Ba$_{2}$EuPaO$_{6}$ (space group #14) was studied in DFT-HSE06, where its theoretical band gap equals 3.45 eV.
Within DFT-r2SCAN, BaCo$_{2}$Ga$_{6}$Al$_{3}$ (space group #191) is found to have a mean Bader basin volume (Ba) of 26.3 Å³, a mean Bader basin volume (Co) of 20.8 Å³, a mean Bader basin volume (Ga) of 19.2 Å³ and a mean Bader basin volume (Al) of 8.2 Å³.
Within DFT-r2SCAN, AgScSe$_{2}$ (space group #164) is found to have a distance to the next valence band of 0.00 eV.
Mn$_{3}$SnO$_{8}$ (space group #3) was studied in r2SCAN+U, where its volume equals 9.8 Å³/atom.